First-principles data

At the GGA-PBEsol level, SiGe (space group P6̄m2, No. 187) shows a shear modulus (Hill average) of 56.22 GPa, a Young's modulus (Hill average) of 137.0 GPa, an energy relative to the zinc blende structure of 7.88 meV/atom, a Poisson's ratio (Hill average) of 0.219 and a Vickers hardness (empirical estimate) of 8.489 GPa.
At the EAM (force field) level, WMoNiAl (space group F4̄3m, No. 216) shows a shear modulus (Hill average) of 48.27 GPa, a Young's modulus (Hill average) of 130.3 GPa, an elastic constant C11 of 184.6 GPa, an elastic constant C12 of 124.1 GPa, an elastic constant C44 of 66.01 GPa and a Poisson's ratio (Hill average) of 0.349.
At the r2SCAN meta-GGA level, Mg₃La (space group Fm3̄m, No. 225) shows a shear modulus (Hill average) of 28.51 GPa, a Young's modulus (Hill average) of 68.74 GPa, an elastic constant C11 of 63.71 GPa, an elastic constant C12 of 26.47 GPa, an elastic constant C44 of 37.94 GPa and a Poisson's ratio (Hill average) of 0.205.
At the r2SCAN meta-GGA level, La₆TeS₁₂ (space group R3̄, No. 148) shows a shear modulus (Hill average) of 19.32 GPa, a Young's modulus (Hill average) of 52.27 GPa, an elastic constant C11 of 90.80 GPa, an elastic constant C12 of 52.52 GPa, an elastic constant C13 of 42.61 GPa and an elastic constant C33 of 79.21 GPa.
According to GGA-PBEsol, CdSiF6 (space group R-3) has a shear modulus (Hill average) of 21.21 GPa, a Young's modulus (Hill average) of 48.25 GPa, an elastic constant C11 of 45.29 GPa, an elastic constant C12 of -6.26 GPa and an elastic constant C13 of 20.21 GPa.
According to Stillinger-Weber (force field), Hg₂Zn₅S₅Te₂ (space group R3m, No. 160) has a shear modulus (Hill average) of 32.29 GPa, a Young's modulus (Hill average) of 86.89 GPa, an elastic constant C11 of 157.4 GPa, an elastic constant C12 of 81.33 GPa, an elastic constant C13 of 62.75 GPa and an elastic constant C33 of 124.8 GPa.
According to SevenNet-l3i5 (machine-learned potential), Ge2As2O (space group Cmc21) has a shear modulus (Hill average) of 11.12 GPa, a Young's modulus (Hill average) of 27.69 GPa, a Poisson's ratio (Hill average) of 0.245, a longitudinal speed of sound in a polycrystal of 2.738 km/s, a transverse speed of sound in a polycrystal of 1.590 km/s and an elastic Debye temperature of 183.4 K.
At the PET-OMat-S (machine-learned potential) level, Ga5P4As (space group I-4) shows a shear modulus (Hill average) of 47.25 GPa, a Young's modulus (Hill average) of 116.4 GPa, an elastic constant C11 of 126.2 GPa, an elastic constant C12 of 40.35 GPa, an elastic constant C13 of 50.21 GPa and an elastic constant C33 of 116.6 GPa.
At the HSE06 hybrid DFT level, HfRuCoGa (space group F-43m) shows a shear modulus (Hill average) of 121.0 GPa, a Young's modulus (Hill average) of 304.0 GPa, an elastic constant C11 of 359.9 GPa, an elastic constant C12 of 132.1 GPa, an elastic constant C44 of 125.9 GPa and a Poisson's ratio (Hill average) of 0.256.
According to PET-OMat-S (machine-learned potential), HfTiSi (space group I4/mmm, No. 139) has a shear modulus (Hill average) of 70.37 GPa, a Young's modulus (Hill average) of 179.6 GPa, an energy relative to the P-62m structure of 3.89 meV/atom and a Poisson's ratio (Hill average) of 0.276.
At the PET-OMAD-S (machine-learned potential) level, Ti₄MoV₃C₄ (space group R3m, No. 160) (remark: doubtful: the cell is unstable against strain in DFT) shows a shear modulus (Hill average) of 30.15 GPa, a Young's modulus (Hill average) of 85.38 GPa, an elastic constant C11 of 268.5 GPa, an elastic constant C12 of 132.8 GPa, an elastic constant C13 of 102.6 GPa and an elastic constant C33 of 306.9 GPa.
According to PET-OMAD-S (machine-learned potential), BeIn₂SiN₄ (space group I4̄2m, No. 121) has a shear modulus (Hill average) of 80.35 GPa, a Young's modulus (Hill average) of 207.3 GPa, an elastic constant C11 of 239.8 GPa, an elastic constant C12 of 109.3 GPa, an elastic constant C13 of 136.5 GPa and an elastic constant C33 of 239.5 GPa.
At the PET-OMat-S (machine-learned potential) level, InAlB₂Sb₄ (space group Pmm2, No. 25) shows a shear modulus (Hill average) of 30.38 GPa, a Young's modulus (Hill average) of 78.17 GPa, a Poisson's ratio (Hill average) of 0.287, a Vickers hardness (empirical estimate) of 4.587 GPa, a longitudinal speed of sound in a polycrystal of 4.360 km/s and a transverse speed of sound in a polycrystal of 2.385 km/s.
At the SevenNet-l3i5 (machine-learned potential) level, K6B2SbAsP2 (space group P1) shows a shear modulus (Hill average) of 5.22 GPa, a Young's modulus (Hill average) of 13.89 GPa, a highest zone-centre vibration of the computed cell of 988.3 cm⁻¹, an energy of mixing from K6B2AsP3 and K6B2Sb3As in the P1 structure of -7.336 meV/atom, a Poisson's ratio (Hill average) of 0.330 and a longitudinal speed of sound in a polycrystal of 3.063 km/s.
According to SevenNet-0+D3(BJ) (machine-learned potential), LiAl₂NbO₆ (space group R3, No. 146) has a shear modulus (Hill average) of 73.14 GPa, a Young's modulus (Hill average) of 188.5 GPa, an elastic constant C11 of 267.2 GPa, an elastic constant C12 of 122.3 GPa, an elastic constant C13 of 81.59 GPa and an elastic constant C33 of 241.4 GPa.
At the PET-OMAD-S (machine-learned potential) level, ZnTaPt₂ (space group Pmm2, No. 25) shows a shear modulus (Hill average) of 72.05 GPa, a Young's modulus (Hill average) of 194.4 GPa, a Poisson's ratio (Hill average) of 0.349, a longitudinal speed of sound in a polycrystal of 4.234 km/s, a transverse speed of sound in a polycrystal of 2.038 km/s and an elastic Debye temperature of 275.2 K.